Calculations on single Ga atom on freestanding 1T-PtS2 monolayer with one S vacancy in the top S layer with r²SCAN+rVV10 (remark: not checked against measurements; a trap on the path costs more to leave; from below, a trap on the path costs more to leave) yield a barrier to pass through the sheet from where it lands (from above) of 1.31 eV and a barrier to pass through the sheet from where it lands (from below) of 0.98 eV.
Calculations on single Fe atom on freestanding 1H-WSe2 monolayer with one Se vacancy in the top Se layer with RPBE on r²SCAN+rVV10 geometries (remark: not checked against measurements; assumes that the spin changes freely) yield a barrier to pass through the sheet from where it lands (from above) of 2.81 eV and a barrier to pass through the sheet from where it lands (from below) of 0.60 eV.